Q: What does r2SCAN+D4 give for an isolated sheet of tetragonal anhydrous lithium hydroxide (LiOH) [P4/nmm, no. 129] (5-layer)?
A: The electron affinity χ is 0.58 eV.

Q: What does r2SCAN+rVV10 give for the (100) surface of TlSe-type TlInS2 [I4/mcm] (3.9 Å film)?
A: The electron affinity χ is 4.09 eV.

Q: What does hybrid DFT (HSE06) give for a sheet of CrOCl?
A: The electron affinity χ is 4.00 eV.

Task: estimate the DFT (LDA) result for a (111) slab of diamond cubic elemental silicon (slab thickness 15.7 Å, H-passivated).
Answer: electron affinity χ 4.04 eV